Within transition-state theory on r2SCAN+rVV10, the reaction O-H* + Hf(NMe2)4 → O-Hf(NMe2)3* + HNMe2 (Hf(NMe2)4 = tetrakis(dimethylamido)hafnium) at a full inhibitor layer of imidazole (bound by imidazole + OH* → C3H3N2* + H2O; 3.3 per nm²) on amorphous HfO2 with 6.7 OH per nm² (1.19 nm² cell, gas at 10 Pa) (remark: not checked against measurements; one patch of a glass that a learned potential made; with estimated vibrations) is found to have a log10 of the net rate per site in s⁻¹ at 150 °C, ignoring competing reactions of 4.1, a log10 of the net rate per site in s⁻¹ at 250 °C, ignoring competing reactions of 4.1 and a log10 of the net rate per site in s⁻¹ at 350 °C, ignoring competing reactions of 4.0. Within rev-vdW-DF2//r2SCAN+rVV10, the reaction Mo(CO)6 → Mo(CO)5* + CO* at a full inhibitor layer of 1-hexyne (bound by BuCCH → C6H9* + ½ H2; 5.6 per nm²) on bare TiN(100) slab (1.78 nm² of surface per supercell) (remark: not checked against measurements; from a constrained structure, not a true saddle; its electronic state is in doubt; the inhibitors move aside, over an unknown barrier) is found to have an activation energy from the adsorbed state of 4.29 eV.